Simulation summary

Within LAK on r2SCAN geometries, an O atom (bonded to 1 Ga and 2 Zn at 1.80 to 1.96 Å) (the lower in coupling of 2 such) in a-Ga-Zn-O (cation ratio Ga:Zn = 1:1) (quenched structure 7, no defects) (remark: such values missed their lab check; a learned potential made the glass; the sign means little, as η is near 1) is found to have a C_Q(¹⁷O) of 3.81 MHz. An O atom (bonded to 1 In, 1 Ga and 2 Zn; 3.59 Å from the defect) at interstitial H (charge -1; as H on metal; nearest metals In at 1.8 Å, Ga at 1.9 Å, Zn at 2.5 Å, Zn at 3.2 Å and In at 3.3 Å) in amorphous 2:1:3 indium-gallium-zinc oxide was studied in HSE06 on r2SCAN geometries (remark: such values missed their lab check; a learned potential made the glass; usually not the lowest form at this charge; includes a lasting rearrangement of the glass), where its C_Q(¹⁷O) equals 3.53 MHz. An O atom (bonded to 4 In at 2.12 to 2.43 Å) in a-In-Zn-O (cation ratio In:Zn = 5:1) (quenched structure 4, no defects) was studied in LAK on r2SCAN geometries (remark: such values missed their lab check; a learned potential made the glass), where its C_Q(¹⁷O) equals 1.41 MHz. Within LAK on r2SCAN geometries, an O atom (bonded to 3 In; 1.67 Å from the defect) at interstitial H (charge -1; as a hydroxyl; nearest metals In at 2.5 Å, In at 2.6 Å, In at 2.8 Å, In at 2.8 Å and In at 3.0 Å) in amorphous In2O3 (remark: such values missed their lab check; a learned potential made the glass; it may ionize in a larger cell; metals trap two of the electrons, and in HSE06 such forms are almost never as stable as charge +1; includes a lasting rearrangement of the glass) is found to have a C_Q(¹⁷O) of 3.15 MHz. An O atom (bonded to 3 Ga; 3.49 Å from the defect) at an O vacancy (charge +2; the missing O was bonded to 2 Ga and 2 Zn; nearest metals Ga at 2.1 Å, Zn at 2.2 Å, Ga at 2.4 Å, Ga at 3.5 Å and Zn at 3.5 Å) in a-Ga-Zn-O (cation ratio Ga:Zn = 2:1) was studied in DFT (r2SCAN) (remark: such values missed their lab check; a learned potential made the glass; includes a lasting rearrangement of the glass), where its C_Q(¹⁷O) equals 4.74 MHz and its quadrupolar asymmetry equals 0.16. An O atom (bonded to 4 In at 2.14 to 2.44 Å) in amorphous 3:2:1 indium-gallium-zinc oxide (quenched structure 4, no defects) was studied in r2SCAN with semicore states (remark: such values missed their lab check; a learned potential made the glass), where its C_Q(¹⁷O) equals 3.33 MHz. Within HSE06 on r2SCAN geometries, an O atom (bonded to 3 In and 1 Zn; 3.31 Å from the defect) at an O vacancy holding two H (charge 0; as two H on metals; the missing O was bonded to 2 In and 2 Zn; nearest metals Zn at 2.0 Å, In at 2.1 Å, Zn at 2.5 Å, In at 2.7 Å and In at 3.4 Å) in a-In-Zn-O (cation ratio In:Zn = 1:1) (remark: such values missed their lab check; a learned potential made the glass; the structure isn't a minimum in HSE06) is found to have a C_Q(¹⁷O) of -2.23 MHz. Within r2SCAN with semicore states, an O atom (bonded to 1 In and 2 Ga at 1.82 to 2.21 Å) in amorphous 1:4:1 indium-gallium-zinc oxide (quenched structure 8, no defects) (remark: such values missed their lab check; a learned potential made the glass) is found to have a C_Q(¹⁷O) of 4.94 MHz. An O atom (bonded to 2 In and 1 Ga; 3.22 Å from the defect) at an O vacancy holding one H (charge +1; as H on metal; the missing O was bonded to 4 In; nearest metals In at 2.0 Å, In at 2.0 Å, In at 2.3 Å, In at 3.6 Å and In at 3.6 Å) in amorphous 5:1:3 indium-gallium-zinc oxide was studied in HSE06 on r2SCAN geometries (remark: such values missed their lab check; a learned potential made the glass), where its C_Q(¹⁷O) equals 4.88 MHz. Within r2SCAN with semicore states, an O atom (bonded to 2 In and 1 Ga at 1.84 to 2.06 Å) in amorphous 4:1:1 indium-gallium-zinc oxide (quenched structure 6, no defects) (remark: such values missed their lab check; a learned potential made the glass) is found to have a C_Q(¹⁷O) of 5.28 MHz. Within LAK on r2SCAN geometries, an O atom (bonded to 2 In and 1 Ga; 3.55 Å from the defect) at interstitial H (charge +1; as a hydroxyl; nearest metals Ga at 2.4 Å, In at 2.6 Å, Ga at 2.7 Å, Ga at 2.9 Å and Ga at 3.0 Å) in a-In-Ga-O (cation ratio In:Ga = 1:5) (remark: such values missed their lab check; a learned potential made the glass) is found to have a C_Q(¹⁷O) of 4.34 MHz. An O atom (bonded to 2 In and 2 Zn; 3.15 Å from the defect) at an O vacancy (charge 0; the missing O was bonded to 3 In and 1 Zn; nearest metals In at 1.8 Å, In at 2.0 Å, Zn at 2.5 Å, In at 2.7 Å and In at 3.5 Å) in amorphous In-Zn oxide (In:Zn = 1:3) was studied in LAK on r2SCAN geometries (remark: such values missed their lab check; a learned potential made the glass; it may ionize in a larger cell), where its C_Q(¹⁷O) equals 2.45 MHz. An O atom (bonded to 2 In and 2 Zn; 3.71 Å from the defect) at an O vacancy with one H 3.3 Å away (charge -1; as H on metal; the missing O was bonded to 3 In and 1 Zn; the metals nearest to the vacant site are In at 1.8 Å, In at 1.9 Å, In at 2.0 Å, In at 3.4 Å and In at 3.5 Å) in a-In-Zn-O (cation ratio In:Zn = 2:1) was studied in HSE06 on r2SCAN geometries (remark: such values missed their lab check; a learned potential made the glass; metals trap two of the electrons, and in HSE06 such forms are almost never as stable as charge +1), where its C_Q(¹⁷O) equals 3.54 MHz. Within DFT (r2SCAN), an O atom (bonded to 3 In and 1 Zn; to 4 In without the defect; 3.87 Å from the defect) at interstitial H (charge +1; as a hydroxyl; nearest metals Zn at 2.5 Å, In at 2.8 Å, In at 2.9 Å, In at 2.9 Å and In at 3.0 Å) in amorphous In-Ga-Zn oxide (In:Ga:Zn = 10:1:1) (remark: such values missed their lab check; a learned potential made the glass) is found to have a C_Q(¹⁷O) of -2.27 MHz and a quadrupolar asymmetry of 0.40. Within DFT (r2SCAN), an O atom (bonded to 4 Zn; 3.65 Å from the defect) at an O vacancy (charge +2; the missing O was bonded to 4 Zn; nearest metals Zn at 1.9 Å, Zn at 2.2 Å, Zn at 2.4 Å, Zn at 2.7 Å and Zn at 2.9 Å) in amorphous 1:1:2 indium-gallium-zinc oxide (remark: such values missed their lab check; a learned potential made the glass) is found to have a C_Q(¹⁷O) of 2.74 MHz and a quadrupolar asymmetry of 0.74. Within LAK on r2SCAN geometries, an O atom (bonded to 1 In and 3 Zn; 2.79 Å from the defect) at an O vacancy holding two H (charge 0; as two H on metals; the missing O was bonded to 2 In and 1 Zn; nearest metals Zn at 1.8 Å, In at 1.9 Å, In at 2.4 Å, In at 3.1 Å and Zn at 3.6 Å) in amorphous In-Zn oxide (In:Zn = 1:2) (remark: such values missed their lab check; a learned potential made the glass) is found to have a C_Q(¹⁷O) of -2.89 MHz. An O atom (bonded to 2 In and 2 Ga at 1.93 to 2.24 Å) in amorphous In-Ga oxide (In:Ga = 1:2) (defect-free, quenched sample 5) was studied in LAK on r2SCAN geometries (remark: such values missed their lab check; a learned potential made the glass), where its C_Q(¹⁷O) equals 1.32 MHz. Within LAK on r2SCAN geometries, an O atom (of a hydroxyl; neighbours Ga at 1.94 Å (which has 4 O), Zn at 2.04 Å (4 O), Zn at 2.18 Å (2 O); H at 1.005 Å; 1.01 Å from the defect) at interstitial H (charge -1; as a hydroxyl; nearest metals Ga at 2.5 Å, Zn at 2.6 Å, Zn at 2.7 Å, Zn at 2.8 Å and Ga at 2.8 Å) in a-Ga-Zn-O (cation ratio Ga:Zn = 1:2) (remark: such values missed their lab check; a learned potential made the glass; metals trap two of the electrons, and in HSE06 such forms are almost never as stable as charge +1) is found to have a C_Q(¹⁷O) of -4.23 MHz and a quadrupolar asymmetry of 0.35. An O atom (bonded to 3 Ga; 3.41 Å from the defect) at an O vacancy holding one H (charge -1; as H on metal; the missing O was bonded to 3 Ga; nearest metals Ga at 1.4 Å, Ga at 1.5 Å, Ga at 2.6 Å, Ga at 2.8 Å and Ga at 3.4 Å) in amorphous form of Ga$_{2}$O$_{3}$ was studied in HSE06 on r2SCAN geometries (remark: such values missed their lab check; a learned potential made the glass; the structure isn't a minimum in HSE06; metals trap two of the electrons), where its C_Q(¹⁷O) equals 6.23 MHz. An O atom (bonded to 4 Zn; 3.30 Å from the defect) at an O vacancy holding two H (charge 0; as two H on metals; the missing O was bonded to 4 Zn; nearest metals Zn at 2.0 Å, Zn at 2.1 Å, Zn at 2.4 Å, Zn at 2.8 Å and Zn at 2.9 Å) in a-Ga-Zn-O (cation ratio Ga:Zn = 1:5) was studied in HSE06 on r2SCAN geometries (remark: such values missed their lab check; a learned potential made the glass; includes a lasting rearrangement of the glass), where its C_Q(¹⁷O) equals 2.05 MHz. Within HSE06 on r2SCAN geometries, an O atom (bonded to 2 In and 2 Zn; 3.92 Å from the defect) at interstitial H (charge +1; as a hydroxyl; nearest metals Zn at 2.4 Å, Zn at 2.5 Å, Zn at 2.5 Å, Zn at 2.7 Å and In at 3.2 Å) in amorphous 1:1:4 indium-gallium-zinc oxide (remark: such values missed their lab check; a learned potential made the glass) is found to have a C_Q(¹⁷O) of -1.41 MHz. Within r2SCAN with semicore states, an O atom (bonded to 3 In at 2.05 to 2.18 Å) in amorphous In-Ga oxide (In:Ga = 3:1) (defect-free, quenched sample 8) (remark: such values missed their lab check; a learned potential made the glass) is found to have a C_Q(¹⁷O) of 5.39 MHz. An O atom (bonded to 1 In, 1 Ga and 1 Zn; 3.96 Å from the defect) at interstitial H (charge +1; as a hydroxyl; nearest metals Zn at 2.4 Å, Zn at 2.5 Å, Zn at 2.5 Å, In at 2.6 Å and In at 3.0 Å) in amorphous In-Ga-Zn oxide (In:Ga:Zn = 2:1:2) was studied in DFT (r2SCAN) (remark: such values missed their lab check; a learned potential made the glass; includes a lasting rearrangement of the glass), where its C_Q(¹⁷O) equals 4.90 MHz and its quadrupolar asymmetry equals 0.64. Within LAK on r2SCAN geometries, an O atom (bonded to 1 Ga and 2 Zn; 3.16 Å from the defect) at an O vacancy (charge +2; the missing O was bonded to 1 In and 2 Ga; nearest metals Ga at 2.0 Å, In at 2.4 Å, Ga at 3.0 Å, Ga at 3.1 Å and Ga at 3.2 Å) in amorphous 1:2:1 indium-gallium-zinc oxide (remark: such values missed their lab check; a learned potential made the glass) is found to have a C_Q(¹⁷O) of 3.87 MHz.